First-principles data

| compound | system | method | remark | Hirshfeld charge of the nickel atom in the product [e] | Hirshfeld charge of the silicon atom in the product [e] |
|---|---|---|---|---|---|
| gas-phase insertion Ni(tmeda)Cl2 + SiCl2 → Ni(SiCl3)(tmeda)Cl | tmeda: tetramethylethylenediamine | ωB97X-D3(BJ) | a ground state's spin is unsure | 0.18 | 0.17 |